1. ordered Hf0.5Ti0.5Te2 in #44: HSE12 (remark: doubtful: the cell's symmetry or starting geometry may have kept it from a lower structure) calculated band gap 0.0 eV
2. Mo3WO12 in Pm: DFT (r2SCAN) calculated band gap 1.5 eV
3. GeINaO6 in #149, ε_biax = -3% in the (0001) plane, all other strains zero: sX-LDA calculated band gap 5.9 eV
4. Co2NiY3 in #123: PBEsol+DMFT calculated band gap 0.0 eV
5. O2Sr in #15: DFT (r2SCAN) calculated band gap 3.6 eV
6. ordered PbSe0.25Te0.75 in #123, ε_biax = +3% in the (110) plane, all other strains zero: r2SCAN+rVV10 calculated band gap 0.7 eV
7. Al3BP4 in #115: r2SCAN0 calculated band gap 2.6 eV
8. Br3Cl3STl2 in #42: LC-ωPBE calculated band gap 6.8 eV
9. hexagonal close-packed Pd: TPSS calculated band gap 0.0 eV; vs experiment: Pd (phase not stated): band gap 0 eV (a metal, no gap)
10. TiPdSi in P-6m2, on the lattice of ScPdSi: PBEsol+DMFT calculated band gap 0.0 eV
11. Co4N in Pm-3m: DFT (r2SCAN) calculated band gap 0.0 eV
12. AlNbO4 in #30, uniaxially strained by +1.6% along [100]: vdW-DF-cx calculated band gap 3.1 eV
13. Hg2MgSe3 in #8: DD-RSH-CAM calculated band gap 1.2 eV
14. In3Te4 in R-3m: HSE06+D3(BJ) calculated band gap 0.0 eV
15. Ge2O7Y2 in #12: B3LYP+SOC calculated band gap 6.2 eV
16. AlGeO3 in P-31m: MS-PBEl calculated band gap 3.7 eV